First-principles data

NiW4S8 (R3m)
functional: DFT-HSE06
calculated band gap: 0.8 eV

Zr3InC2 (P63/mmc)
functional: DFT-r2SCAN
calculated band gap: 0.0 eV